DFT results

| crystal | symmetry | method | r2SCAN volume at room temperature including vibrational effects [Å³/atom] |
|---|---|---|---|
| Ti₅InSb₂ | I4/mcm | r²SCAN, at 300 K with vibrations | 18.82 |